{"compound": "hydroxylated m-HfO2(-111) with terminal and bridging OH coverages of 2.3 and 2.3 nm⁻²", "system": "surface O atom (bonded to 3 Hf, and to Si of the adsorbate; 1.3 Å below the adsorbate-free surface's top heavy atom) beside the adsorbed product of the step O-H* + Si(OEt)4 → O-Si(OEt)3* + EtOH, adsorbed at a surface density of 0.76 × 10¹⁴ per cm²", "method": "PBEsol ΔSCF on r²SCAN+rVV10 geometries", "remark": "its lab check passed, but had no case like this; the product may have lower forms", "oxygen 1s ionisation energy referred to the adsorbate-free surface's vacuum level after calibration against a single measured line [eV]": 535.55, "oxygen 1s core-electron binding energy shift (ΔCEBE) from the same level in the substrate [eV]": 0.20}
{"compound": "(2×2)-O_hcp/Ru(0001) at θ_O = 0.25", "system": "C atom (bonded to 3 H and Si; one of 2 alike) of intact adsorbed SiMe2(NMe2)2, adsorbed at a surface density of 0.99 × 10¹⁴ per cm²", "method": "PBEsol ΔSCF on r²SCAN+rVV10 geometries", "remark": "not checked against measurements; the hole is probably overscreened in this small cell; a charge-transfer final state, so the main line may lie higher", "chemical shift of the carbon 1s binding energy relative to C with 3 H and one Si as neighbours in bis(dimethylamino)dimethylsilane vapour, with the surface's pre-adsorption work function added [eV]": 0.62}